Calculated properties

rhenium trioxide (P6/mmm), (10-10) surface plane, 6.2 Å slab by vdW-DF-cx => calculated band gap 0.00 eV [lab value: bulk ReO3 (phase not stated): band gap = 0 eV (metallic, no gap)]
Mg2HfO4 (C2/m) by DFT-LDA => calculated band gap 3.73 eV
GaAl7Sb2As6 (Pmm2) by HSE06 hybrid DFT => calculated band gap 1.19 eV
Nb6NiCu (I4/mmm), (100) surface plane, 6.9 Å slab by r2SCAN meta-GGA => calculated band gap 0.00 eV
Ag2Cu7 (P-31m), (11-20) surface plane, 4.6 Å slab by BEEF-vdW => calculated band gap 0.00 eV
WSTe (Imm2) by GW (G0W0 from r2SCAN) => calculated band gap 1.07 eV
TiNb3C2P2 (P3m1), (11-20) surface plane, 4.9 Å slab by HSE12s => calculated band gap 0.00 eV
Ag2GeS2Se (Cmc2_1), (110) surface plane, 6.0 Å slab by HSE06 hybrid DFT => calculated band gap 2.77 eV
RuCo4NiCu2 (Immm) by r2SCAN meta-GGA => calculated band gap 0.00 eV
ordered Cd0.5Zn0.5S (Pmc2_1), (110) surface plane, 3.4 Å slab by HSE06 hybrid DFT => calculated band gap 3.38 eV
gamma-indium monoselenide (R3m) by evGW0@r2SCAN => calculated band gap 1.45 eV [lab value: band gap = 1.32 eV (rhombohedral, indirect)]
SrZrPI (R3m), (11-20) surface plane, 6.0 Å slab by HSE12s => calculated band gap 0.00 eV
YNiGe2 (Cmcm), (100) surface plane, 6.1 Å slab by DFT-LDA => calculated band gap 0.00 eV
ordered Sc0.25Al0.75N (P-43m) by r2SCAN meta-GGA => calculated band gap 3.76 eV
ordered HfS1.5Se0.5 (Pm), two-dimensional crystal, 2 layers thick by HSE06+D3 => calculated band gap 1.62 eV
BaSrCa4P2Sb2 (I4mm) by WC => calculated band gap 1.58 eV
YHBrI (P6_3mc), two-dimensional crystal, 1L nanosheet by optB88-vdW => calculated band gap 3.55 eV
Ni5Ge, (100)-cut slab, thickness ~11 Å, Co replacing the outermost Ni atoms by HSE06 hybrid DFT => calculated band gap 0.00 eV
VNi2Te3 (P21/m) by HSE06+D3(BJ) => calculated band gap 0.00 eV
LiCo2IO6 (R3) by HSE06 hybrid DFT => calculated band gap 2.18 eV
L12 TiAl3 (Pm-3m), (111) surface, 6.8 Å film by DFT-LDA => calculated band gap 0.00 eV [lab value: bulk TiAl3 (phase not stated): band gap = 0 eV (metallic, no gap)]
Ti3Ir2RhIn3 (P-62m) by r2SCAN+SOC => calculated band gap 0.00 eV
Mo3N2 (R-3m), (10-11) surface plane, 7.3 Å slab by HSE12s => calculated band gap 0.00 eV
LiBeN (P2_1/c), (001) surface plane, 11.8 Å slab by N12 => calculated band gap 1.64 eV